Simulation summary

At the MACE-MPA-0 (machine-learned potential) level, orthorhombic Ge1 Ru2 [Pnma] shows a formation energy of -0.09 eV/atom.
At the LDA level, orthorhombic Fe1 Mg1 Pt2 [Pmmm] shows a volume of 14.0 Å³/atom.